First-principles data

With DFT (LDA), we obtain for Fe2CoNi [P4/mmm] a near-Fermi-level density of states (DOS, window half-width ≈ 0.2 eV) of 1.599 states/eV per atom, a ⟨vF⟩ of 2.109 10⁵ m/s, a spin polarization near the Fermi level of 36.51 %, a VRH shear modulus G of 120.8 GPa, a Hill-averaged Young's modulus of 306.7 GPa and a C11 of 421.6 GPa. With DFT-r2SCAN, we obtain for an ultrathin sheet of BiCrS2Br2 [Pmm2] (2 layers) (remark: doubtful: differences from other cells or methods may come from unequal k-meshes, smearings or other settings) a near-Fermi-level density of states (DOS, window half-width ≈ 0.2 eV) of 0.154 states/eV per atom. With DFT-PBEsol, we obtain for the (010) surface of WMo [Cmmm] (6.7 Å film) a near-Fermi-level density of states (DOS, window half-width ≈ 0.2 eV) of 0.885 states/eV per atom. Calculations on MnNbAs2(11-20) [P-3m1] (5.1 Å film) with DFT-PBEsol yield a near-Fermi-level density of states (DOS, window half-width ≈ 0.2 eV) of 0.603 states/eV per atom, a spin polarization near the Fermi level of -9.73 % and a highest spin magnetic moment among all atomic sites of 3.305 Bohr magnetons. Calculations on TaMoN2(10-10) [P-3m1] (10.0 Å film) with DFT (LDA) yield a near-Fermi-level density of states (DOS, window half-width ≈ 0.2 eV) of 0.422 states/eV per atom. Calculations on NiAuSn2 [P-3m1] with DFT (LDA) yield a near-Fermi-level density of states (DOS, window half-width ≈ 0.2 eV) of 0.497 states/eV per atom and a ⟨vF⟩ of 6.888 10⁵ m/s. With DFT-PBE, we obtain for LiNiCdIn(110) [F-43m] (4.5 Å film) a near-Fermi-level density of states (DOS, window half-width ≈ 0.2 eV) of 0.641 states/eV per atom. Calculations on a (110)-cut slab of ScVSi4 (about 8 Å thick (on the ordered crystal's own axes), with Y for the outermost Sc) with DFT (LDA) (remark: doubtful: the cells may differ in a second way, such as a distortion that only some of them made, so their differences needn't come from the stated change) yield a near-Fermi-level density of states (DOS, window half-width ≈ 0.2 eV) of 0.753 states/eV per atom and a highest spin magnetic moment among all atomic sites of 0.000 Bohr magnetons.